delafossite AgN₂Ta [R3̄m, #166], (0001) biaxial strain, ε = -1% / r2SCAN / ε_⊥ (normal to the (0001) plane): 0.455 %
CdIrO₆Sr₃ [R3̄c, #167], (0001) biaxial strain, ε = +1.6% / LDA / ε_⊥ (normal to the (0001) plane): -1.068 %